Relaxed structures from a DFT study of an O vacancy near the interface of orthorhombic HfO2(100) on amorphous Al2O3

They can include metastable forms and reference structures, such as a clean host or a free molecule. Learned potentials proposed many of the starting structures, and made any amorphous part.

A periodic cell (Al108Hf100O361, charge +1, net moment 1 μB), relaxed in HSE06:
569
Lattice="11.312 11.2991 0 -11.2096 11.2991 0 0 0 24.4026" pbc="T T T"
O -4.117 15.249 0.042
O 7.144 15.25 0.033
O -7.65 8.154 0.107
O 3.615 8.154 0.113
O -3.791 8.692 0.122
O 7.474 8.697 0.136
O -6.769 10.742 0.091
O 4.492 10.743 0.094
O -5.019 12.888 0.095
O 6.24 12.888 0.091
O 1.387 3.404 0.162
O -2.671 6.105 0.161
O 1.431 14.703 0.16
O 4.734 15.776 0.235
O -2.619 17.408 0.176
O -6.521 15.786 0.257
O -1.217 10.057 0.368
O 10.046 10.059 0.37
O -0.169 6.465 0.53
O -9.443 10.961 0.527
O 1.818 10.961 0.528
O -2.243 13.492 0.505
O 9.017 13.489 0.498
O -0.115 17.768 0.532
Hf -4.853 11.052 0.926
Hf 6.408 11.056 0.93
Hf 4.187 17.669 1.047
Hf -2.43 4.244 1.131
Hf 4.132 6.377 1.061
Hf -9.302 12.959 1.117
Hf 1.954 12.961 1.117
Hf -2.377 15.545 1.135
Hf -0.207 8.336 1.201
Hf -0.146 19.639 1.209
Hf 1.067 5.067 1.409
Hf 1.123 16.369 1.41
Hf -3.737 7.2 1.496
Hf -8.012 9.698 1.454
Hf 3.248 9.703 1.456
Hf -1.365 11.926 1.544
Hf 9.901 11.931 1.541
Hf -5.683 14.321 1.463
Hf 5.575 14.327 1.455
Hf -3.685 18.508 1.514
O -7.441 13.115 1.826
O 3.817 13.104 1.821
O -3.113 10.912 1.97
O 8.154 10.913 1.973
O -0.661 4.039 2.079
O 1.536 8.56 2.06
O -0.611 15.352 2.088
O 1.595 19.858 2.068
O -5.355 6.166 2.227
O 5.88 6.235 2.301
O -1.83 7.909 2.405
O -1.774 19.21 2.414
O 0.437 1.156 2.482
O 2.8 5.633 2.518
O -6.167 10.183 2.454
O 5.094 10.177 2.457
O 0.485 12.455 2.484
O 7.347 14.709 2.547
O 2.857 16.934 2.515
O -3.915 14.718 2.558
O -7.397 7.972 2.715
O 3.855 7.971 2.726
O -5.159 12.512 2.689
O 6.101 12.506 2.681
O 1.631 3.39 2.767
O -2.92 5.652 2.778
O -0.707 10.239 2.834
O 1.682 14.692 2.764
O -2.878 16.958 2.79
O -0.645 21.538 2.83
O 0.402 6.354 3.126
O -4.162 8.515 3.115
O 7.107 8.533 3.127
O -8.595 10.89 3.13
O 2.661 10.882 3.134
O 0.461 17.66 3.126
O -1.83 13.063 3.221
O 9.432 13.061 3.22
O 4.933 15.228 3.223
O -6.322 15.251 3.226
Hf 2.101 7.413 3.749
Hf -2.473 9.625 3.683
Hf 8.794 9.646 3.676
Hf -6.864 11.93 3.705
Hf 4.391 11.938 3.699
Hf -0.15 2.887 3.76
Hf -4.683 5.11 3.84
Hf -0.095 14.187 3.76
Hf 2.181 18.7 3.768
Hf -4.625 16.411 3.853
Hf 3.067 4.056 4.096
Hf -1.411 6.34 4.065
Hf -5.938 8.615 4.079
Hf 5.328 8.618 4.082
Hf -10.438 10.861 4.089
Hf 0.814 10.858 4.09
Hf -3.671 13.129 4.068
Hf 7.586 13.134 4.064
Hf 3.119 15.371 4.103
Hf -1.34 17.636 4.059
O 0.946 8.82 4.645
O -3.552 11.067 4.631
O 7.71 11.074 4.632
O -8.025 13.31 4.63
O 3.22 13.308 4.624
O 1.016 20.121 4.647
O -1.285 4.313 4.675
O -5.823 6.578 4.7
O -1.246 15.614 4.669
O 5.523 6.589 4.856
O 0.164 1.295 5.114
O 2.433 5.824 5.117
O -2.067 8.082 5.073
O -6.572 10.362 5.104
O 4.687 10.356 5.1
O 0.21 12.591 5.115
O 2.466 17.117 5.118
O -2.018 19.389 5.074
O -4.293 14.833 5.18
O 6.965 14.832 5.173
O 3.532 8.095 5.326
O 5.829 12.597 5.339
O 1.318 3.544 5.387
O -3.195 5.81 5.356
O -7.708 8.094 5.356
O -0.926 10.335 5.403
O 10.343 10.337 5.4
O -5.421 12.596 5.351
O 1.35 14.843 5.384
O -3.145 17.113 5.379
O -0.182 6.55 5.816
O -4.666 8.826 5.809
O 6.6 8.843 5.809
O -9.173 11.053 5.835
O 2.082 11.05 5.834
O -2.405 13.331 5.83
O 8.849 13.324 5.828
O -6.878 15.599 5.842
O 4.367 15.581 5.845
O -0.133 17.859 5.812
Hf 4.107 6.344 6.346
Hf -2.561 4.069 6.391
Hf -0.296 8.599 6.374
Hf -4.769 10.858 6.37
Hf 6.488 10.869 6.366
Hf -9.265 13.081 6.388
Hf 1.995 13.087 6.379
Hf -2.505 15.365 6.389
Hf 4.264 17.639 6.388
Hf -0.212 19.911 6.372
Hf -3.39 18.748 6.649
Hf 0.924 5.106 6.724
Hf -3.527 7.388 6.703
Hf -7.999 9.658 6.728
Hf 3.251 9.66 6.718
Hf -1.265 11.907 6.707
Hf 9.99 11.909 6.708
Hf -5.735 14.16 6.733
Hf 5.519 14.157 6.731
Hf 1.012 16.429 6.716
O -0.738 3.956 7.305
O -5.207 6.227 7.252
O 1.544 8.525 7.277
O -2.972 10.774 7.306
O 8.287 10.755 7.297
O -7.443 13.017 7.301
O 3.814 12.993 7.291
O -0.703 15.308 7.319
O 1.591 19.847 7.294
O 0.462 1.109 7.717
O 2.705 5.623 7.693
O -1.758 7.922 7.743
O 0.518 12.415 7.716
O 2.783 16.947 7.7
O -1.679 19.22 7.73
O -6.211 10.169 7.777
O 5.046 10.155 7.775
O -3.958 14.699 7.764
O 7.291 14.696 7.752
O 3.925 7.871 7.918
O 1.597 3.36 8.034
O -2.841 5.64 7.963
O -7.364 7.917 7.972
O -0.632 10.15 7.992
O -5.083 12.443 8.011
O 6.175 12.432 8.001
O 1.652 14.677 8.021
O -2.922 17.013 7.951
O -0.591 21.454 7.999
O 7.164 8.435 8.405
O 0.389 6.256 8.456
O -4.096 8.471 8.452
O 2.701 10.734 8.487
O -8.56 10.759 8.49
O -1.826 13.04 8.476
O 9.425 13.038 8.477
O -6.312 15.287 8.465
O 4.944 15.252 8.481
O 0.442 17.561 8.451
Hf -0.2 2.831 9.031
Hf -4.657 5.125 8.991
Hf 2.123 7.346 8.97
Hf -2.423 9.66 9.045
Hf -6.828 11.865 9.028
Hf 4.427 11.864 9.022
Hf -0.137 14.14 9.024
Hf 2.179 18.648 8.986
Hf 8.829 9.666 9.051
Hf -4.591 16.359 9.057
Hf 3.087 3.977 9.344
Hf -1.417 6.351 9.342
Hf -10.425 10.759 9.283
Hf 0.835 10.76 9.286
Hf 3.143 15.285 9.349
Hf -1.37 17.64 9.327
Hf -5.884 8.532 9.387
Hf 5.388 8.537 9.356
Hf -3.619 13.1 9.412
Hf 7.623 13.129 9.405
O 5.379 6.488 9.724
O -5.909 6.491 9.817
O 0.946 8.749 9.902
O 7.688 11.103 9.946
O -8.015 13.249 9.926
O 3.231 13.243 9.912
O 0.995 20.055 9.907
O -1.231 4.326 9.99
O -3.567 11.093 9.96
O -1.208 15.619 9.966
O 2.455 5.712 10.208
O 2.486 17.01 10.226
O 0.194 1.182 10.284
O 0.247 12.486 10.279
O 7.027 14.867 10.342
O -1.996 8.08 10.394
O -4.226 14.845 10.356
O -1.946 19.365 10.373
O -3.232 5.847 10.518
O -6.532 10.293 10.481
O 4.731 10.293 10.473
O -3.173 17.125 10.534
O -7.746 8.024 10.63
O 3.534 8.02 10.595
O -0.981 10.375 10.593
O 10.266 10.371 10.592
O 1.307 3.459 10.697
O -5.49 12.619 10.69
O 5.767 12.623 10.677
O 1.346 14.758 10.689
O -4.53 8.84 11.005
O 6.754 8.844 10.96
O 8.895 13.31 11.149
O -0.194 6.573 11.176
O -9.161 10.877 11.171
O 2.1 10.878 11.167
O -2.36 13.303 11.155
O -6.851 15.524 11.195
O 4.381 15.516 11.207
O -0.152 17.867 11.159
Hf -9.34 12.849 11.497
Hf 1.92 12.852 11.493
Hf -2.674 4.132 11.63
Hf 4.072 6.25 11.585
Hf -0.245 8.697 11.621
Hf 4.139 17.552 11.601
Hf -0.194 19.998 11.617
Hf -4.773 10.802 11.685
Hf 6.488 10.804 11.668
Hf -2.603 15.422 11.651
Hf 0.783 5.013 11.891
Hf -3.421 7.375 11.943
Hf 0.86 16.329 11.88
Hf -3.366 18.672 11.931
Hf -7.883 9.502 12.09
Hf 3.38 9.495 12.074
Hf 10.02 11.899 12.147
Hf -1.236 11.893 12.151
Hf -5.894 14.016 12.202
Hf 5.371 14.022 12.188
O -5.378 6.774 12.334
O 5.879 6.786 12.289
O -0.867 4.075 12.646
O -0.796 15.381 12.631
O 2.363 5.882 12.696
O 1.498 8.485 12.748
O -2.864 10.624 12.673
O 8.391 10.622 12.662
O -7.813 13.254 12.731
O 3.45 13.256 12.723
O 2.418 17.192 12.711
O 1.541 19.788 12.757
O 0.399 1.616 12.903
O 0.451 12.914 12.903
O -4.121 14.672 12.948
O 7.141 14.667 12.945
O -2.962 5.672 13.074
O -1.619 8.048 13.093
O 5.195 9.755 13.13
O -0.192 10.294 13.074
O -2.906 16.973 13.076
O -1.569 19.345 13.083
O -0.149 21.596 13.07
O -6.072 9.779 13.153
O -5.113 12.217 13.182
O 6.138 12.208 13.169
O -7.456 7.683 13.393
O 3.804 7.668 13.367
Al 5.602 7.752 13.848
O -3.902 8.21 13.813
O 7.358 8.206 13.796
O -1.863 1.922 13.892
Al -0.332 2.939 13.933
O 1.36 3.852 13.87
Al -5.655 7.745 13.876
O -8.411 10.399 13.87
O 2.861 10.392 13.858
O -1.813 13.238 13.888
Al -0.275 14.245 13.927
O 1.417 15.151 13.873
Al 2.105 7.121 14.008
Al 8.639 9.465 14.04
Al 2.156 18.43 14.019
Al -2.621 9.465 14.052
O -6.806 15.055 14.111
O 4.458 15.061 14.108
Al 2.874 2.871 14.161
Al 1.192 9.871 14.162
Al 2.933 14.171 14.154
Al 1.233 21.174 14.165
Al -3.315 14.004 14.345
Al 7.953 14.004 14.341
O 0.316 6.33 14.419
O 0.367 17.632 14.419
Al -3.597 5.705 14.722
Al -1.116 7.321 14.701
Al -3.551 17.009 14.717
Al -1.068 18.619 14.695
O -5.349 6.044 14.783
O 5.906 6.048 14.755
Al -4.841 11.628 14.81
Al 6.421 11.629 14.798
Al -7.072 9.912 14.981
Al 4.191 9.91 14.977
Al 4.46 5.132 15.172
O -3.512 10.511 15.233
O 7.745 10.506 15.221
Al 4.511 16.429 15.179
O 2.751 5.785 15.318
O 1.584 8.384 15.251
O 2.801 17.086 15.328
O 1.625 19.687 15.26
O -3.182 4.11 15.403
Al 0.969 4.931 15.376
O 5.232 8.48 15.446
O -1.26 9.015 15.361
O -3.142 15.415 15.401
Al 1.021 16.235 15.374
O -1.212 20.313 15.352
O -6.024 8.486 15.462
O -4.251 13.107 15.477
O 7.011 13.106 15.468
O -8.909 13.407 15.534
O 2.374 13.395 15.526
O -0.485 3.829 15.571
O -10.502 10.94 15.601
O 0.768 10.937 15.598
O -0.438 15.138 15.563
O -2.366 6.572 15.705
O -2.316 17.87 15.702
O -6.224 11.286 15.775
O 5.041 11.281 15.767
O -8.048 9.914 16.499
O 3.212 9.917 16.492
Al -9.581 12.199 16.494
Al 1.698 12.194 16.488
Al -0.295 9.929 16.553
Al -1.865 15.263 16.642
Al -0.249 21.223 16.552
Al -1.911 3.949 16.652
O 4.425 4.861 16.926
Al 2.2 8.609 16.913
Al -3.093 10.263 16.929
Al 8.162 10.259 16.919
O 4.472 16.156 16.931
Al 2.247 19.91 16.92
Al -5.175 8.11 16.97
Al 6.081 8.105 16.957
O 1.159 5.223 17.194
Al -3.917 13.285 17.169
Al 7.342 13.281 17.162
O 1.203 16.521 17.195
O -2.224 2.301 17.284
O -3.441 8.59 17.292
O 7.815 8.586 17.282
O -2.169 13.611 17.269
O -4.639 6.428 17.406
O 9.758 10.841 17.411
O -1.494 10.852 17.417
O -4.589 17.725 17.395
Al 2.912 5.645 17.453
Al -6.941 10.969 17.463
Al 4.325 10.964 17.459
Al 2.958 16.943 17.451
Al -2.734 6.854 17.63
Al -2.687 18.154 17.626
O 0.441 1.363 17.744
O 3.093 7.365 17.735
O -3.954 11.593 17.728
O 7.293 11.587 17.717
O 0.509 12.672 17.731
O 3.135 18.662 17.741
O 0.717 9.145 17.776
O -8.432 11.958 17.832
O 2.838 11.955 17.834
O 0.761 20.445 17.781
O -5.938 9.391 17.891
O 5.323 9.385 17.882
O -4.796 14.503 17.909
O 6.463 14.5 17.901
Al -5.301 16.14 17.897
Al 5.959 16.138 17.893
O -2.29 5.061 17.968
O -2.247 16.362 17.967
O -0.978 7.147 18.229
Al -1.152 12.479 18.211
Al 10.092 12.456 18.242
O -0.933 18.444 18.232
Al 0.209 5.849 18.564
Al 0.255 17.145 18.567
O -6.183 11.576 18.998
O 5.076 11.554 19.008
Al -9.581 12.402 19.148
Al 1.683 12.399 19.146
O 3.098 5.346 19.273
Al 0.04 8.327 19.275
O 3.141 16.64 19.273
Al 0.084 19.623 19.277
Al -4.344 11.411 19.442
Al 6.922 11.409 19.436
O 1.213 6.997 19.454
O 1.255 18.292 19.461
Al -6.284 9.219 19.58
Al 4.984 9.229 19.575
O 1.665 2.858 19.717
O -3.315 6.791 19.707
Al 3.05 7.241 19.727
O 1.711 14.152 19.717
O -5.39 16.24 19.661
O 5.866 16.235 19.656
O -3.27 18.089 19.715
Al 3.094 18.534 19.727
O -1.106 2.139 19.768
O -0.451 4.752 19.769
O -6.295 7.477 19.843
O 4.97 7.486 19.846
O -8.06 9.189 19.813
O 3.206 9.193 19.811
O -1.061 13.421 19.758
O -0.408 16.043 19.768
Al -2.259 5.141 19.94
O 0.523 11.153 19.947
O 8.82 11.502 19.937
Al -2.214 16.438 19.944
O -10.738 11.156 19.954
O -2.467 11.487 19.98
O -1.476 8.88 20.123
O -1.431 20.18 20.125
Al 3.04 3.888 20.219
Al 3.089 15.181 20.217
O -3.187 3.709 20.301
Al -4.99 6.451 20.323
Al 6.267 6.456 20.338
O -4.855 9.981 20.337
O 6.423 9.978 20.338
O 6.833 12.922 20.347
O -6.784 14.132 20.303
O 4.476 14.125 20.296
O -3.133 15.001 20.305
Al 0.085 3.22 20.398
Al -6.792 12.383 20.426
Al 4.467 12.377 20.427
O -4.438 12.925 20.355
Al 0.128 14.508 20.394
Al -4.972 14.676 20.445
Al 6.289 14.673 20.439
O -8.474 11.869 20.498
O 2.785 11.868 20.501
Al -1.05 10.563 20.641
Al 10.216 10.559 20.642
Al -2.651 13.281 20.62
Al 8.616 13.294 20.615
Al -9.217 10.222 20.725
Al 2.045 10.22 20.726
O 0.816 8.924 20.954
O 0.86 20.227 20.956
Al -2.399 7.681 21.124
Al -2.35 18.979 21.13
O -1.984 5.987 21.56
O -1.938 17.284 21.566
O 3.021 7.166 21.786
O 3.068 18.463 21.783
O 2.512 4.294 21.917
O -6.23 11.61 21.947
O 5.033 11.605 21.946
O 2.56 15.589 21.914
O -3.548 8.696 22.034
O 7.71 8.691 22.046
O 0.216 2.769 22.105
O -4.88 6.249 22.061
Al -4.961 10.271 22.084
Al 6.304 10.265 22.086
O 0.261 14.064 22.103
O -4.845 17.552 22.079
O -5.029 14.82 22.266
O 6.231 14.814 22.257
O 0.466 6.34 22.436
Al 0.274 8.095 22.389
O -8.499 10.081 22.403
O 2.764 10.081 22.405
O -1.006 10.553 22.391
O 10.247 10.555 22.392
O -2.513 13.368 22.393
O 8.749 13.367 22.387
O 0.515 17.637 22.436
Al 0.326 19.392 22.391
O -5.991 8.877 22.535
O 5.273 8.876 22.547
Al 2.127 5.896 22.632
Al 2.176 17.191 22.628
Al -7.689 8.535 22.783
Al 3.572 8.536 22.787
Al 1.788 2.986 22.897
O -1.432 7.978 22.897
Al 1.835 14.283 22.895
O -1.381 19.276 22.897
Al -4.705 7.767 23.097
Al 6.555 7.767 23.118
Al -7.578 11.451 23.095
Al 3.685 11.451 23.097
Al -1.242 6 23.281
Al 7.288 13.789 23.349
Al -1.192 17.302 23.287
Al -1.114 2.479 23.401
Al -2.449 9.566 23.382
Al 8.814 9.567 23.388
O -3.86 10.851 23.373
O 7.403 10.851 23.375
O -8.48 12.913 23.399
O 2.778 12.912 23.397
Al -3.973 13.791 23.353
Al -1.065 13.779 23.406
Al -5.184 16.272 23.396
Al 6.076 16.271 23.382
O -1.256 4.228 23.772
O 0.818 8.92 23.813
Al 0.261 10.66 23.787
O -1.208 15.529 23.776
O 0.869 20.219 23.815
Al 0.313 21.959 23.786
O -0.14 1.113 24.209
O -0.092 12.411 24.213
O -5.364 6.669 24.317
O 2.428 5.827 24.358
O 5.914 6.665 24.352
O 2.478 17.122 24.353
